With HSE06 on r²SCAN geometries, we obtain for an O atom (bonded to 1 In, 2 Ga and 1 Zn; 2.86 Å from the defect) at an O vacancy holding one H (charge +1; as H on metal; the missing O was bonded to 3 In; nearest metals In at 2.1 Å, In at 2.1 Å, In at 2.2 Å, Zn at 2.9 Å and Ga at 3.4 Å) in a-InGaZnO4 obtained at a quenching rate of 3 K ps⁻¹ (remark: such values missed their lab check; a learned potential made the glass; the sign means little, as η is near 1) a ¹⁷O NMR quadrupolar coupling parameter C_Q of 3.21 MHz.